At the DFT (PBE) level, BaSnZr₂O₆ [Pmm2] (remark: doubtful) shows an orientationally averaged effective hole mass (harmonic average) of 2.794 mₑ. At the DFT (PBEsol) level, NaLaZr2O6 [P4/mmm] shows a calculated density of 5.322 g cm⁻³, a ⟨dNN⟩ of 2.207 Å, an a of 4.067 Å, a lattice parameter c of 8.307 Å and a mean distance between the zirconium site and the 6 closest atoms of 2.064 Å. According to DFT (PBE), HgAs2O6 [P-31m] has a calculated bandgap of 0.7 eV. At the PET-OMat-S (machine-learned potential) level, TiWNi₄ [F4̄3m] shows a ΔEf of -0.1 eV atom⁻¹.